Within transition-state theory on RPBE//r2SCAN+rVV10, the reaction GaCl3(g) + H* → GaCl2* + HCl(g) (exchange with a surface group; the two bonds swap partners) at a surface Ge atom on hydrogen-terminated Ge(001)-2×1 surface (in-plane supercell area 2.56 nm²) (remark: not checked against measurements; a lower path may exist) is found to have a log10 of the number of barrier crossings per second per free site from the gas at 1 Torr, 300 °C of -7.9, a log10 of the number of barrier crossings per second per free site from the gas at 1 Torr, 400 °C of -6.4 and a log10 of the number of barrier crossings per second per free site from the gas at 1 Torr, 500 °C of -5.2.
Within transition-state theory on rev-vdW-DF2//r2SCAN+rVV10, the etch step (*N)2(*NH)SiF + H2O(g) → (*N)2SiF(OH)···*NH2 (H2O adding across the Si-N back bond (to *NH); biaxially strained by -2%) on β-Si$_3$N$_4$(0001) with a mixed termination of 6.0 NH$_2$ nm⁻² and 6.0 NH nm⁻² (A$_{cell}$ = 1.44 nm²) (remark: r2SCAN+rVV10 missed its lab check on barriers) is found to have a decadic logarithm of the barrier-crossing frequency per vacant site in s⁻¹ from the gas at 1 Torr and 25 °C of -20.1, a decadic logarithm of the barrier-crossing frequency per vacant site in s⁻¹ from the gas at 1 Torr and 250 °C of -10.8, a decadic logarithm of the barrier-crossing frequency per vacant site in s⁻¹ from the gas at 1 Torr and 600 °C of -5.8, a decadic logarithm of the barrier-crossing rate constant in s⁻¹ from the adsorbed state at 25 °C of -16.7, a decadic logarithm of the barrier-crossing rate constant in s⁻¹ from the adsorbed state at 250 °C of -4.9 and a decadic logarithm of the barrier-crossing rate constant in s⁻¹ from the adsorbed state at 600 °C of 1.3.
Within transition-state theory on HSE06-D3(BJ)//r2SCAN+rVV10, the etch step (*O)2Si(OH)2 + SF4(g) → (*O)2SiF(OH) + SF3(OH)(g) (SF4 replacing OH) on hydroxylated (0001) surface of α-quartz SiO$_2$ with 9.7 geminal silanol groups nm⁻² (1.44 nm² slab cell) (remark: r2SCAN+rVV10 missed its lab check on barriers) is found to have a common logarithm of the reaction frequency per free site in s⁻¹ at 25 °C, gas supplied at 1 Torr of -12.8, a common logarithm of the reaction frequency per free site in s⁻¹ at 250 °C, gas supplied at 1 Torr of -7.2, a common logarithm of the reaction frequency per free site in s⁻¹ at 600 °C, gas supplied at 1 Torr of -4.1, a common logarithm of the elementary-step rate constant in s⁻¹ at 25 °C, referenced to the adsorbed state of -5.4, a common logarithm of the elementary-step rate constant in s⁻¹ at 250 °C, referenced to the adsorbed state of 1.6 and a common logarithm of the elementary-step rate constant in s⁻¹ at 600 °C, referenced to the adsorbed state of 5.3.
The reaction SiHCl3(g) → SiHCl2* + Cl* (dissociative adsorption) at two bonded surface atoms (bare Ge and bare Ge) on H-covered Si(110) surface, apart from the reacting sites (in-plane supercell area 1.25 nm²) was studied in transition-state theory on HSE06-D3(BJ)//r2SCAN+rVV10 with a CCSD(T) cluster correction (remark: r2SCAN+rVV10 missed its lab check on barriers), where its log10 of the number of barrier crossings per second per free site from the gas at 1 Torr, 400 °C equals -0.3, its log10 of the number of barrier crossings per second per free site from the gas at 1 Torr, 600 °C equals 0.0, its log10 of the number of barrier crossings per second per free site from the gas at 1 Torr, 800 °C equals 0.3, its log10 of the number of barrier crossings per second per free site from the gas at 1 Torr, 1000 °C equals 0.5, its log k (base 10, s⁻¹) referenced to the adsorbed state, T = 400 °C equals 7.8 and its log k (base 10, s⁻¹) referenced to the adsorbed state, T = 600 °C equals 8.7.
The etch step (*Si)SiF3 + H2O(g) → *SiH + SiF3(OH)(g) (H2O breaking the last Si-Si back bond; once the site has reacted with 2 HF) on (2×1)-reconstructed Si(100) carrying one H on every dimer atom (1.18 nm² slab cell) was studied in transition-state theory on r2SCAN+rVV10 (remark: this method missed its lab check on barriers), where its common logarithm of the reaction frequency per free site in s⁻¹ at 25 °C, gas supplied at 1 Torr equals -17.4, its common logarithm of the reaction frequency per free site in s⁻¹ at 250 °C, gas supplied at 1 Torr equals -9.0, its common logarithm of the reaction frequency per free site in s⁻¹ at 600 °C, gas supplied at 1 Torr equals -4.4, its common logarithm of the elementary-step rate constant in s⁻¹ at 25 °C, referenced to the adsorbed state equals -11.5 and its common logarithm of the elementary-step rate constant in s⁻¹ at 250 °C, referenced to the adsorbed state equals -1.7.